Simulation summary

compound & system & functional & remark & result \\
\hline
a free-standing (111) film of 5 cation layers cut from rhombohedral (R3) HfO2 & indexed on a 5.1 × 5.1 × 5.1 Å cell, with 1 × (F⁻ added on the positive face and O replaced by F on the negative face) per 44 Å² cell & one-shot HSE06 on r2SCAN+rVV10 orbitals and geometries & not checked against measurements; it may have no barrier to the lower form; only metastable; the k-mesh can miss a band edge & ionization potential E_vac − E_VBM at the positively polarized surface 8.44 eV; ionization energy (IE) at the face with negative polarization charge 7.89 eV; electron affinity (positive polarization face) 2.72 eV; electron affinity of the negative polar surface 2.17 eV; calculated E_gap (counting any surface states) 5.7 eV \\
process ZrOI(g) + e⁻ → ZrI(g) + O⁺(g) + 2e⁻ & - & B2GP-PLYP-D3(BJ)//ωB97X-D3(BJ) & not checked against measurements; a ground state's spin is unsure & thermochemical threshold at 0 K 21.68 eV \\